Computed values

1. ThFe2GeC (space group P63/mmc): r²SCAN modulus of rigidity 49 GPa, Young's modulus E 128 GPa
2. Sr3SiO5 (space group P4/ncc): r²SCAN modulus of rigidity 51 GPa, Young's modulus E 121 GPa